Computed values

At the rev-vdW-DF2 level, orthorhombic indium(III) telluride (Cmc21, orthorhombic) ((001) biaxial strain, ε = -0.5%) shows a computed Eg of 0.00 eV. Experimentally, unstrained In2Te3 (F-43m) has a band gap of 1.2 eV.
At the DFT-LDA level, tetragonal IrCoNi4Al6 (I4mm, tetragonal) shows an electronic DOS in a window of about ±0.4 eV centered on the Fermi energy of 0.489 states/eV per atom.
At the SevenNet-l3i5 (machine-learned potential) level, rhombohedral Co2Pd2Ni3 (R3m, rhombohedral) shows a volume of 12.4 A^3/atom.
At the HSE06+D3(BJ) level, monoclinic C5Cl2BrI2N (P21/c, monoclinic) shows a computed Eg of 3.75 eV.
At the DFT (PBEsol) level, orthorhombic InB3N4 (Amm2, orthorhombic) (remark: doubtful: two programs disagree under PBEsol) shows an effective mass of electrons of 0.38 mₑ.
According to ωB97X, orthorhombic MgPbZn2Te4 (Amm2, orthorhombic) (in the unit cell of MgCdZn2Te4) has a computed Eg of 4.60 eV.
At the DFT (r2SCAN) level, tetragonal Ni3AlS4 (I-42m, tetragonal) shows a D_calc of 4.160 g/cm³, a mean nearest-neighbor separation of 2.195 Å, a cell length a of 5.081 Å, a unit cell dimension c of 10.24 Å and an average nearest-neighbor distance at the 4-coordinate Ni site of 2.183 Å.
At the DFT (r2SCAN) level, InAsS2 (R-3m) shows a volume of 23.4 A^3/atom.
At the DFT-LDA level, monoclinic Pt3Se4Te2 (Cm, monoclinic) (at a pressure of 4.5 GPa) shows an electronic DOS in a window of about ±0.2 eV centered on the Fermi energy of 0.337 states/eV per atom.
At the hybrid DFT (HSE06) level, tetragonal Ba2FePbF6 (P4/mmm, tetragonal) shows a net magnetization of 0.42 Bohr magnetons per atom.
According to DFT (r2SCAN), tetragonal Co4Cu3 (I4/mmm, tetragonal) has an electronic DOS in a window of about ±0.2 eV centered on the Fermi energy of 0.664 states/eV per atom, a degree of spin polarisation around EF of -61.08 %, a shear modulus (VRH average) of 77.22 GPa, a VRH Young's modulus of 202.8 GPa, a C11 of 318.1 GPa and a C12 of 87.29 GPa.
According to PBEsol+U, Mg2GdAg (I4/mmm) has a volume of 21.4 A^3/atom.
At the DFT-LDA level, monoclinic MgZnIn (C2/m, monoclinic) shows an electronic DOS in a window of about ±0.2 eV centered on the Fermi energy of 0.345 states/eV per atom.
According to hybrid DFT (HSE06), monoclinic Nb3NiO8 (Cm, monoclinic) has an electronic DOS in a window of about ±0.4 eV centered on the Fermi energy of 0.109 states/eV per atom, a degree of spin polarisation around EF of -0.06 % and a largest atomic spin magnetic moment of 1.734 μ_B.
At the DFT-LDA level, monoclinic Mo2TiSe3Te3 (Cm, monoclinic) shows a computed Eg of 0.00 eV.
At the AM05 level, ZrHf2Al4 (I4/mmm) shows an electronic DOS in a window of about ±0.2 eV centered on the Fermi energy of 0.582 states/eV per atom.
According to PET-OMat-S (machine-learned potential), monoclinic W3Ta2MoAl2 (Pm, monoclinic) has a volume of 16.3 A^3/atom.
At the SevenNet-l3i5 (machine-learned potential) level, rhombohedral Pb4SSe2Te (R3m, rhombohedral) (R3m ordering, 10% unlike pairs) shows a relative energy vs. the R3m ordering with 20% heteroatomic pairs of 2.498 meV per atom.
At the DFT (r2SCAN) level, orthorhombic RuNi3Ge2Si2 (Amm2, orthorhombic) (under uniaxial strain of +2% in the [010] direction) shows a volume of 12.6 A^3/atom.
At the PET-MAD-S 1.6 (machine-learned potential) level, Hf4ZrN4 (I4/m) shows a compression modulus of 210 GPa.
At the r2SCAN+rVV10 level, trigonal Hf2TiS6 (P-31m, trigonal) shows a C33 of 39.78 GPa, a C44 of 11.16 GPa and a Poisson's ratio (Voigt–Reuss–Hill average) of 0.218.
According to EAM (force field), tetragonal CoPt5 (P4/mmm, tetragonal) has a C44 of 86.22 GPa, a Poisson's ratio (Voigt–Reuss–Hill average) of 0.383, a polycrystalline longitudinal sound velocity of 4.240 km/s, an aggregate shear-wave velocity VS of 1.844 km/s and a Debye temperature ΘD from the average sound velocity of 255.3 K.
At the r2SCAN+rVV10 level, tetragonal SrPtSn2Ge (I4mm, tetragonal) shows a formation energy of -0.68 eV per atom.
According to hybrid DFT (HSE06), tetragonal NiCo2Ir2ZnGa2 (P4mm, tetragonal) (remark: doubtful) has a formation energy of -0.35 eV per atom.